- hydrogen-terminated Si(001)-2×1 surface with SB steps in the rebonded configuration, reaction Si2H6(g) + H* → SiH3* + SiH4(g) (exchange with a surface group; the molecule's Si atom gives one of its own H atoms to the leaving group, and takes the surface's) at a surface Si atom that is rebonded to a step, 4.73 nm² cell: transition-state theory on ωB97M-V//r2SCAN+rVV10 with a CCSD(T) cluster correction (remark: not checked against measurements) log10 of the reaction rate per free site in s⁻¹ from the gas at 1 Torr and 400 °C -8.9, log10 of the reaction rate per free site in s⁻¹ from the gas at 1 Torr and 600 °C -6.2, log10 of the reaction rate per free site in s⁻¹ from the gas at 1 Torr and 800 °C -4.5, log10 of the reaction rate per free site in s⁻¹ from the gas at 1 Torr and 1000 °C -3.2, log10(k/s⁻¹) from the adsorbed state at 400 °C -2.1, log10(k/s⁻¹) from the adsorbed state at 600 °C 1.3